DFT results

[DFT-r2SCAN] PtZn2Al (space group Pmmn): n(Pt 5d) per atom summed over filled states = 9.2, centroid of the occupied Pt 5d PDOS (E_F = 0) = -4.22 eV, n(Zn 3d) per atom summed over filled states = 10, centroid of the occupied Zn 3d PDOS (E_F = 0) = -8.08 eV, n(Al 3p) per atom summed over filled states = 2.9, centroid of the occupied Al 3p PDOS (E_F = 0) = -4.66 eV
[DFT-r2SCAN] Al2LaNi2 (space group P4/nmm): n(Al 3p) per atom summed over filled states = 2.2, centroid of the occupied Al 3p PDOS (E_F = 0) = -2.76 eV